DFT results

* Cu-for-Si substitution at the fluorite CoSi2 Σ3 (112)[1-10] STGB, one solute atom per 1.04 nm²: PBEsol (remark: not checked against measurements) minimum segregation energy over all sites, relative to a substitutional site in bulk CoSi2 (negative if bound) -1.13 eV